First-principles data

With SCAN+rVV10, we obtain for Ba₂Ag₂Bi₂Se₅S (Pm) (remark: doubtful: it includes the strain energy of another functional's geometry) a ΔH_mix relative to BaAgBiSe₃ (P21/m) and BaAgBiS₃ (P21/m) of 2.721 meV per atom.